Crystal	Space group	Theory	Atomic volume [A^3/atom]
Sc₂Pd₁₂Ge₇	P6̄	r2SCAN meta-GGA	16
UTeO₆	P2₁/c	r2SCAN meta-GGA	15
Ru₂WGa	Fm3̄m	r2SCAN meta-GGA	14
NaPbPdO₄	C2/c	r2SCAN meta-GGA	14
Ba₂MgGa₃	Imm2	r2SCAN meta-GGA	30
RbIrO₄	C2/c	r2SCAN meta-GGA	18
ScNiCuZn	F4̄3m	r2SCAN meta-GGA	14
Ta₂NbTe₂S₄	P3m1	r2SCAN+rVV10	22
Ba3CuTi2O8	C2/m	r2SCAN meta-GGA	15
Sc₄SiTe₂Se	P2/m	r2SCAN meta-GGA	23
CuMn₂V₃(PO₄)₆	P1	r2SCAN+U	12
KEuI3	Cmcm	r2SCAN+rVV10	42
MgRhGe₄	I4/mcm	r2SCAN meta-GGA	18
Mn₃FeAl₄	P4/mmm	r2SCAN meta-GGA	14
Cs2AsTe3	P21/c	r2SCAN+rVV10	42
MgHf4Pd15	P4/mmm	r2SCAN meta-GGA	16